## Ag2CdPbS2Se2 in Fmm2, #42, +1.2% shear strain between [100] and [010]
r²SCAN results
remark: without LO-TO splitting
maximum zone-center phonon frequency (no LO-TO splitting): 267 cm-1

## RuNiCu in P3m1, #156
GGA-PBEsol results
density of electronic states g(E) within roughly 0.2 eV on either side of the Fermi level: 1.103 states/eV per atom
Fermi velocity averaged over the Fermi surface: 3.200 10⁵ m/s
shear modulus (VRH average): 97.94 GPa
polycrystalline Young's modulus (Hill): 258.0 GPa
elastic stiffness constant C11: 404.1 GPa
elastic stiffness constant C12: 188.0 GPa

## Cs3Rb3Au4I2 in C2/m
GGA-PBEsol results
shear modulus (VRH average): 4.61 GPa
polycrystalline Young's modulus (Hill): 12.03 GPa
maximum zone-centre vibrational frequency of the computational cell: 96.69 cm-1
ΔH_mix relative to Cs3Au2I (Immm) and Rb3Au2I (Immm): 1.829 meV atom⁻¹
VRH Poisson's ratio: 0.305
longitudinal sound velocity vl (polycrystalline): 1.797 km/s

## In2AlGaN3As in Pm
LDA results
density of electronic states g(E) within roughly 0.4 eV on either side of the Fermi level: 0.129 states/eV per atom

## ordered Cd0.25Hg0.25Zn0.5S in P3m1, #156
GGA-PBEsol results
cell volume per atom: 22.0 Å³/atom

## V2WGe2Si4 in C222
PET-MAD-S 1.6 (machine-learned potential) results
formation energy per atom: -0.24 eV/atom

## InAg2Bi in Pmmn, #59
GGA-PBEsol results
cell volume per atom: 22.9 Å³/atom

## SrNbNO2 in P4mm, #99
r²SCAN results
cell volume per atom: 14.0 Å³/atom

## D022 TaAl3, +1% biaxial strain in the (001) plane
r²SCAN results
εzz (z normal to the (001) plane): -0.396 %

## Pt3SSe2Te3 in P3m1, #156
r2SCAN+rVV10 results
lowest Γ-point phonon frequency excluding acoustic modes (imaginary reported as negative): 24.90 cm-1

## ScMo5 in C2/m, +1.5% biaxial strain in the (001) plane
SevenNet-0 (machine-learned potential) results
cell volume per atom: 17.0 Å³/atom

## K2CdBr2Cl2 in C2/m, #12, -1.5% biaxial strain in the (001) plane
HSE06 results
remark: without LO-TO splitting
maximum zone-center phonon frequency (no LO-TO splitting): 227 cm-1

## Sr2SnO4 in Cmce, #64, -3% biaxial strain in the (100) plane
HSE06 results
lattice parameter a: 5.859 Å
unit-cell parameter b: 12.10 Å
unit cell dimension c: 5.641 Å
density: 5.945 g/cm³
avg. NN distance rNN: 2.108 Å
minimum distance from O to its nearest neighbors: 2.012 Å

## HgPb2I4 in C2/m, #12
GGA-PBEsol results
cell volume per atom: 46.9 Å³/atom

## K3AgTe in P63/m, #176
GGA-PBEsol results
calculated electronic band gap: 0.00 eV

## AgPt2Ga in I4/mmm, #139
MS2 results
remark: doubtful: it includes the strain energy of another functional's geometry
formation energy per atom: -0.33 eV/atom